DFT results

orthorhombic InGaN2 (No. 38); hybrid DFT (HSE06); cell parameter a: 3.340 Å; b-axis length: 13.44 Å; lattice constant c: 9.467 Å